tetragonal ZnPt9Sc2 (P4/mmm), neutral platinum vacancy defect (site 1 of 4), 24-atom host supercell, chemical potentials taken from the elemental phases by HSE06 (remark: doubtful: it includes the strain energy of another functional's geometry) → formation energy 1.96 eV
Zr3Au2Al (I41/amd), neutral Al-on-Au antisite, 48-atom cell, from the pure elements by r2SCAN → formation energy -0.11 eV